Calculated properties

dried amorphous SiO2, with strained, exposed Si and 1.4 free OH per nm², reaction O-H* + Si2Cl6 → O-Si(SiCl3)Cl2* + HCl (first ligand exchange; SiCl3 = trichlorosilyl), 1.45 nm² cell
functional: HSE06-D3(BJ)//r2SCAN+rVV10
remark: r2SCAN+rVV10 missed its lab check on barriers; may bind too strongly, as part of the slab is held; one patch of a glass that a learned potential made
barrier height ΔE‡ referenced to the adsorbed reactant state: 0.98 eV